Calculated properties

SevenNet-l3i5 (machine-learned potential) predicts that Au1 Ba2 Bi3 Pd4 (space group P-4m2) has an atomic volume of 26.2 Å3/atom. HSE06 gives B2 In2 N3 P1 (space group Imm2) a calculated direct gap Eg,dir of 0.972 eV. r²SCAN predicts that V4ZnAlC2 (space group P-6m2) (+3% uniaxial strain along [1-100]) has an avg. transverse strain εT of -0.635 %. HSE06 gives Ba1 Mg2 Ni3 (space group P4/mmm) an average DOS within approximately ±0.2 eV of the Fermi level of 0.504 states/eV per atom. r²SCAN gives Al1 Co6 Ga2 (space group C2/m) a formation energy from the elements of -0.11 eV per atom. r²SCAN predicts that Au3 Mg4 (space group I4/mmm) (+1.2% equibiaxial strain in (110)) has an ε⊥ (normal to the (110) plane) of -0.635 %. LDA gives Hg1 O2 Zn1 (space group I4_1/amd) (remark: doubtful: it includes the strain energy of another functional's geometry) a formation energy from the elements of -1.05 eV per atom. HSE06 gives Al3 Co1 Pt1 Rh3 (space group P4mm) an atomic volume of 13.0 Å3/atom. rSCAN predicts that Pb1 S2 Sn1 (space group Amm2) (+0.5% equibiaxial strain in (001)) has a directionally averaged hole effective mass (harmonic mean) of 0.219 m_e. PET-OMat-S (machine-learned potential) gives Co5 Nb1 Ni1 Ti1 (space group Pmm2) a formation energy from the elements of -0.24 eV per atom. HSE06 predicts that In4NSb3 (space group R3m) (at 3 GPa) has an average DOS within approximately ±0.2 eV of the Fermi level of 0.125 states/eV per atom. DD-r²SCANH predicts that Ca1 Mg1 O10 Ti4 (space group Amm2) (uniaxial [001] strain of +0.5%) has a calculated direct gap Eg,dir of 6.161 eV.